Compound; Symmetry; System; Theory; Remark; Result
LaNi2In; #51; Hg_In, 1/8 substitution; r2SCAN+rVV10; -; N(E) within ~0.4 eV of E_F 0.645 states/eV per atom
MgRhZn; I4mm; -; HSEsol; -; N(E) within ~0.4 eV of E_F 0.214 states/eV per atom
Hf6RuIn2; P-62m; -; DFT-LDA; -; N(E) within ~0.4 eV of E_F 1.059 states/eV per atom
V5Cr; #65; -; DFT-LDA; -; N(E) within ~0.4 eV of E_F 1.386 states/eV per atom
Zr3Ti3CoSe2; #189; -; HSEsol; -; "N(E) within ~0.4 eV of E_F 0.482 states/eV per atom; Voigt–Reuss–Hill shear modulus 91.91 GPa; Young's modulus E in the Hill approximation 230.1 GPa; elastic constant C11 257.5 GPa; elastic constant C12 95.48 GPa; elastic constant C13 105.4 GPa"
Ag8CuIn5; #156; Pt_Ag (site 2 of 8), 4.17% Pt doping; HSE; doubtful: the cells may differ in a second way, such as a distortion that only some of them made, so their differences needn't come from the stated change; N(E) within ~0.4 eV of E_F 0.262 states/eV per atom
PdAu6Sn; #187; Pd_Au^× (site 2 of 2), 24-atom supercell; GGA-PBEsol; -; N(E) within ~0.4 eV of E_F 0.356 states/eV per atom
MoCrC2; #164; V_Cr^× (site 2 of 2), 32-atom supercell; HISS; -; N(E) within ~0.4 eV of E_F 0.349 states/eV per atom
ordered W5Ge0.5Si2.5; #5; Al_Si (next to 2 Ge and 8 W), 1/10 substitution; GGA-PBEsol; -; N(E) within ~0.4 eV of E_F 0.545 states/eV per atom
Ca2LaSe3; P-3m1; S substituting for Se (next to 3 Ca and 3 La), 1 in 12; mBEEF; -; N(E) within ~0.4 eV of E_F 0.323 states/eV per atom
TaMn4Zn; #216; -; r²SCAN; -; "N(E) within ~0.4 eV of E_F 1.009 states/eV per atom; spin polarisation in the vicinity of the Fermi level 36.25 %"
Ca2LaCu; #99; -; optPBE-vdW; -; N(E) within ~0.4 eV of E_F 1.152 states/eV per atom